Calculated properties

- atomic H on AlN(0001) with three OH and one H2O per four top Al atoms, coverage 1.00 per nm²: RPBE-D3//r²SCAN+rVV10 (remark: not checked against measurements; the program warned about an electronic state; a self-trapped state could be lower; the gap nearly closes, so it's sensitive to the cell and method; the slab has an unscreened polarization field; the surface is metastable, as it has a lower form; a bond of the surface opens) E_ads (negative for stable adsorption) -0.65 eV, energy of adsorption from half an isolated H2 molecule 1.63 eV
- tBuCOOH adsorbed on α-cristobalite SiO2(101) with 2.4 OSiMe3 and 2.4 OH per nm², coverage 0.61 per nm², intact: HSE06-D3//r²SCAN+rVV10 (remark: not checked against measurements; one of several forms of this termination; at best metastable, as a reacted form is lower in r2SCAN+rVV10) E_ads (negative for stable adsorption) -0.72 eV
- hydroxylated monoclinic HfO2(001) (7.6 bridging OH per nm²) with adsorbed HCl, coverage 0.95 per nm², intact: RPBE-D3//r²SCAN+rVV10 (remark: not checked against measurements; at best metastable, as a reacted form is lower in r2SCAN+rVV10) E_ads (negative for stable adsorption) -0.33 eV
- adsorbed CH3CH(CH3)NH2 on Al/Ni-terminated NiAl(110): r²SCAN+rVV10//rev-vdW-DF2 (remark: the same calculation in rev-vdW-DF2 missed its lab check) adsorption energy (negative values indicate binding) -1.26 eV, energy of formation from CH4(g), NH3(g) and H2(g) 1.09 eV